Computed values

At the r2SCAN+rVV10 level, Bi<sub>2</sub>O<sub>2</sub>Se(112)/K<sub>3</sub>As(0001), lattice match 2 shows an ideal work of separation of 0.951 J m⁻², a shortest nearest-neighbour distance across the interface of 2.49 Å and an interface dipole of 2.14 eV. According to r2SCAN+rVV10, Na(110)/HfSi<sub>2</sub>(021) has an ideal work of separation of 1.29 J m⁻², a shortest nearest-neighbour distance across the interface of 2.82 Å and a ΔΦ (Na relative to HfSi<sub>2</sub>) of -1.92 eV. According to r2SCAN+rVV10, Al(111)/Pm(0001) has an ideal work of separation of 2.43 J m⁻², a shortest nearest-neighbour distance across the interface of 2.92 Å and a ΔΦ (Al relative to Pm) of 0.741 eV. At the r2SCAN+rVV10 level, Al(111)/cubic HfO<sub>2</sub>(111) (remark: this method failed a lab check: work of separation) shows an ideal work of separation of 0.945 J m⁻². At the r2SCAN+rVV10 level, Fm-3m Pd(111) on P63/mmc Na3P(0001) (remark: this method failed a lab check: work of separation) shows an ideal work of separation of 1.22 J m⁻². At the r2SCAN+rVV10 level, Al(110)/ScSi(010), lattice match 2 shows an ideal work of separation of 2.18 J m⁻², a shortest nearest-neighbour distance across the interface of 2.52 Å and a ΔΦ (Al relative to ScSi) of 1.47 eV. At the r2SCAN+rVV10 level, Nd(0001)/RbTmS<sub>2</sub>(10-14) (remark: this method failed a lab check: work of separation) shows an ideal work of separation of 0.862 J m⁻². According to r2SCAN+rVV10, YGe(111)/Ca<sub>4</sub>As<sub>2</sub>O(001) (remark: this method failed a lab check: work of separation) has an ideal work of separation of 1.07 J m⁻². At the r2SCAN+rVV10 level, TaIr<sub>3</sub>(111)/Cu(111), lattice match 3 shows an ideal work of separation of 3.86 J m⁻², a shortest nearest-neighbour distance across the interface of 2.47 Å and a ΔΦ (TaIr<sub>3</sub> relative to Cu) of 0.592 eV. According to r2SCAN+rVV10, TiN(100)/AuBr(001) (remark: this method failed a lab check: work of separation) has an ideal work of separation of 0.444 J m⁻². At the r2SCAN+rVV10 level, P213 RuSi(110) on Fm-3m LiBr(110) shows an ideal work of separation of 0.525 J m⁻², a shortest nearest-neighbour distance across the interface of 2.68 Å and an interface dipole of 1.05 eV. According to r2SCAN+rVV10, MgCO<sub>3</sub>(10−14) covered by Cu(111) (remark: this method failed a lab check: a work of adhesion's change between two substrates) has an ideal work of separation of 0.520 J m⁻², a work of adhesion (lesser of the work of separation and twice the metal surface energy) of 0.524 J m⁻² and an angle of contact of 136 degrees. At the r2SCAN+rVV10 level, NaBr(100)/Ge(110), lattice match 2 shows an ideal work of separation of 0.186 J m⁻², a shortest nearest-neighbour distance across the interface of 3.09 Å and an interface dipole of -0.605 eV. At the r2SCAN+rVV10 level, LaLuO<sub>3</sub>(001)/CaCl<sub>2</sub>(010) shows an ideal work of separation of 1.20 J m⁻², a shortest nearest-neighbour distance across the interface of 2.23 Å and an interface dipole of -2.27 eV. According to r2SCAN+rVV10, Ta(110)/BaSrTi<sub>2</sub>O<sub>6</sub>(100) [perovskite (110)] (remark: this method failed a lab check: work of separation) has an ideal work of separation of 2.32 J m⁻². At the r2SCAN+rVV10 level, PaAs(100)/BeTe(110), lattice match 2 (remark: this method failed a lab check: work of separation) shows an ideal work of separation of 0.562 J m⁻². At the r2SCAN+rVV10 level, polar orthorhombic hafnia-type HfO<sub>2</sub>(100) covered by Sb(0001) (remark: this method failed a lab check: a work of adhesion's change between two substrates) shows an ideal work of separation of 0.420 J m⁻², a work of adhesion (lesser of the work of separation and twice the metal surface energy) of 0.416 J m⁻² and an angle of contact of 67.3 degrees. According to r2SCAN+rVV10, KMgF<sub>3</sub>(100)/RuS<sub>2</sub>(100) has an ideal work of separation of 0.619 J m⁻², a shortest nearest-neighbour distance across the interface of 2.65 Å and an interface dipole of 0.496 eV. According to r2SCAN+rVV10, TiSi(210)/GeAsSe(001) (remark: this method failed a lab check: work of separation) has an ideal work of separation of 0.810 J m⁻². At the r2SCAN+rVV10 level, Hf<sub>2</sub>Ge(101)/ThP(100) shows an ideal work of separation of 2.30 J m⁻², a shortest nearest-neighbour distance across the interface of 2.55 Å and a ΔΦ (Hf<sub>2</sub>Ge relative to ThP) of 0.696 eV. According to r2SCAN+rVV10, F-43m AgI(110) on Fd-3m Si(110) has an ideal work of separation of 1.07 J m⁻², a shortest nearest-neighbour distance across the interface of 2.39 Å and an interface dipole of 0.566 eV. According to r2SCAN+rVV10, BaHBr(101)/RuSb<sub>2</sub>(110), lattice match 2 has an ideal work of separation of 0.453 J m⁻², a shortest nearest-neighbour distance across the interface of 1.87 Å and an interface dipole of -0.284 eV. According to r2SCAN+rVV10, Cu<sub>3</sub>Sn(100)/TaO<sub>2</sub>(110), lattice match 4 has an ideal work of separation of 1.05 J m⁻², a shortest nearest-neighbour distance across the interface of 2.08 Å and a ΔΦ (Cu<sub>3</sub>Sn relative to TaO<sub>2</sub>) of 1.27 eV. At the r2SCAN+rVV10 level, Zr(0001)/BaMg<sub>2</sub>Bi<sub>2</sub>(0001) (remark: this method failed a lab check: work of separation) shows an ideal work of separation of 1.64 J m⁻². According to r2SCAN+rVV10, SrY<sub>2</sub>O<sub>4</sub>(100)/InVO<sub>4</sub>(010) has an ideal work of separation of 1.50 J m⁻², a shortest nearest-neighbour distance across the interface of 1.79 Å and an interface dipole of -3.79 eV. At the r2SCAN+rVV10 level, NdGa<sub>2</sub>(10-11)/Mg(10-10), lattice match 3 shows an ideal work of separation of 1.53 J m⁻², a shortest nearest-neighbour distance across the interface of 2.62 Å and a ΔΦ (NdGa<sub>2</sub> relative to Mg) of 0.277 eV. At the r2SCAN+rVV10 level, LaBi(100)/LaSb(100) shows an ideal work of separation of 1.31 J m⁻², a shortest nearest-neighbour distance across the interface of 3.27 Å and a ΔΦ (LaBi relative to LaSb) of -0.101 eV. At the r2SCAN+rVV10 level, Ta<sub>2</sub>B(101)/ScAlO<sub>3</sub>(110) (remark: this method failed a lab check: work of separation) shows an ideal work of separation of 2.39 J m⁻². According to r2SCAN+rVV10, LaZn<sub>5</sub>(0001)/Au(100), lattice match 3 has an ideal work of separation of 3.02 J m⁻², a shortest nearest-neighbour distance across the interface of 2.49 Å and a ΔΦ (LaZn<sub>5</sub> relative to Au) of -0.454 eV. According to r2SCAN+rVV10, GaP(100)/Ag<sub>2</sub>ZnSnS<sub>4</sub>(001) has an ideal work of separation of 1.39 J m⁻², a shortest nearest-neighbour distance across the interface of 2.39 Å and an interface dipole of 0.836 eV. According to r2SCAN+rVV10, Ag<sub>2</sub>SO<sub>4</sub>(111)/SnO<sub>2</sub>(100), lattice match 2 has an ideal work of separation of 0.930 J m⁻², a shortest nearest-neighbour distance across the interface of 2.04 Å and an interface dipole of -1.47 eV. According to r2SCAN+rVV10, MgB<sub>2</sub>(10-10)/Pd<sub>3</sub>P<sub>2</sub>S<sub>8</sub>(0001) (remark: this method failed a lab check: work of separation) has an ideal work of separation of 0.856 J m⁻².